First-principles data

1. CaCu₂Sb₂ (I4/mmm, #139): DFT (r2SCAN) resistivity times mean free path along worst axis 19.7 ×10⁻¹⁶ Ω m²
2. LuN₂Sc (R3̄m, #166): DFT (r2SCAN) electron density of states mass 0.61 m_e, effective density of conduction states at 300 K 1.2e+19 per cm³, distance to the next conduction band 4.57 eV, hole mass 0.47 m_e, hole density of states mass 0.70 m_e, effective density of valence states at 300 K 1.5e+19 per cm³
3. GeHfTa (Pnma, #62): DFT (r2SCAN) electrons per atom (filled shells, Hf 5d) 3.1, band centre from the Fermi level (filled shells, Hf 5d) -2.01 eV, electrons per atom (filled shells, Ta 5d) 4.1, band centre from the Fermi level (filled shells, Ta 5d) -1.88 eV, electrons per atom (filled shells, Ge 4s) 1.2, band centre from the Fermi level (filled shells, Ge 4s) -9.37 eV
4. AuSn₃Y₂ (Fmmm, #69): DFT (r2SCAN) resistivity times mean free path along worst axis 35.0 ×10⁻¹⁶ Ω m²
5. Ag₂La₄O (I4/mmm, #139): DFT (r2SCAN) formation energy -0.98 eV per atom
6. In₈Sn₂Zn (C2/m, #12): DFT (r2SCAN) interband ε2 (3 eV) 5.5, interband ε2 (5 eV) 1.2
7. CsCaAlTe3 (Cmcm): r²SCAN+rVV10 mean Bader basin volume (Cs) 40.3 Å³, mean Bader basin volume (Ca) 14.4 Å³, mean Bader basin volume (Al) 8.8 Å³, mean Bader basin volume (Te) 53.4 Å³
8. C₁₇H₁₁Cl₆NO₄ (P1̄, #2): r²SCAN+rVV10 volume 12.4 Å³ per atom
9. Cu₂F₉Fe (P3̄m1, #164): r²SCAN+U calculated band gap 1.77 eV
10. Cl₆Na₂Ru (P2₁/c, #14): hybrid DFT (HSE06) calculated least direct gap 1.92 eV
11. Na2MgTe2 (Ibam): r²SCAN+rVV10 formation energy -1.07 eV per atom
12. Ag2SbO4 (P4122): DFT (r2SCAN) density 6.78 g/cm³
13. YSc2Rh (Pnma): DFT (r2SCAN) (remark: metallic, and in good metals electrons carry most of the heat) bulk over shear modulus 3.79, longitudinal sound speed 4.35 km/s, transverse sound speed 1.92 km/s, mean sound speed 2.17 km/s, Debye temperature 226 K, minimum lattice thermal conductivity 0.56 W/(m K)
14. Nb2AsP (Imm2): DFT (r2SCAN) elastic constant (C44) 107 GPa, elastic constant (C55) 97.8 GPa, elastic constant (C66) 178 GPa
15. Ti3GeN2 (P63/mmc): DFT (r2SCAN) states at the Fermi level 0.42 per eV per atom
16. Ag₄AlCa₂Ga₃ (P4̄m2, #115): DFT (r2SCAN) (remark: metallic, and in good metals electrons carry most of the heat) bulk over shear modulus 3.35, longitudinal sound speed 4.00 km/s, transverse sound speed 1.85 km/s, mean sound speed 2.08 km/s, Debye temperature 227 K, minimum lattice thermal conductivity 0.57 W/(m K)
17. Y2InN (Cmcm): DFT (r2SCAN) magnetisation 0.086 T, spin polarisation at Fermi level -4 %
18. NaSn(C₂O₄)F·H₂O (P1̄, #2): r²SCAN+rVV10 distance to the next valence band 0.34 eV
19. AlAuCuZr (P6̄m2, #187): DFT (r2SCAN) nearest neighbours (Cu–Al) 2.55 Å, nearest neighbours (Au–Al) 2.65 Å, nearest neighbours (Zr–Au) 2.79 Å
20. Sm(IO₃)₃·2H₂O (P1̄, #2): r²SCAN+rVV10 bulk modulus 32 GPa
21. Na3Li2UO6 (C2/m): DFT (r2SCAN) nearest neighbours (U–O) 2.04 Å, nearest neighbours (Li–O) 2.17 Å, nearest neighbours (Na–O) 2.34 Å
22. Ca₂Fe₃O₈ (P1̄, #2): hybrid DFT (HSE06) calculated band gap 2.11 eV
23. CuGa₃La₂Pt₄ (P4̄m2, #115): DFT (r2SCAN) bulk modulus 130 GPa
24. Ce2Ac2O7 (Fd-3m): r²SCAN shifted to the HSE06 gap refractive index at long wavelengths 2.06, electronic permittivity 4.23, refractive index at 589 nm 2.11, Abbe number 25, onset of direct absorption at 1 per μm 4.24 eV, calculated onset above band gap 0.17 eV
25. YOsH5 (Cmcm): DFT (r2SCAN) calculated least direct gap slope with log volume -0.33 eV, hydrostatic bulk modulus 91.6 GPa
26. MgSnZr₂ (I4/mmm, #139): DFT (r2SCAN) permittivity at 633 nm (ε1) 4.7, permittivity at 633 nm (ε2) 18
27. CaHfIr₂Ti (I4̄m2, #119): DFT (r2SCAN) colour CIELAB (L*) 72, colour CIELAB (a*) 2, colour CIELAB (b*) 1, colour CIELAB (C*) 2
28. CoNa₄O₃ (Cc, #9): r²SCAN+U magnetic moment 0.00 μB per atom
29. Cs₂O₈Pt₃ (C2/m, #12): DFT (r2SCAN) mean Bader basin volume (Cs) 35.9 Å³, mean Bader basin volume (Pt) 12.9 Å³, mean Bader basin volume (O) 13.8 Å³
30. SrMnGe (P4/nmm): DFT (r2SCAN) distance to the next valence band of its spin 0.00 eV
31. Br₈In₂NpSr (P2/m, #10): r²SCAN+rVV10 magnetic moment 0.00 μB per atom
32. AuBr₄Cu (C2/c, #15): hybrid DFT (HSE06) calculated least direct gap 0.90 eV, calculated band gap with spin-orbit coupling 0.82 eV, calculated least direct gap with spin-orbit coupling 0.91 eV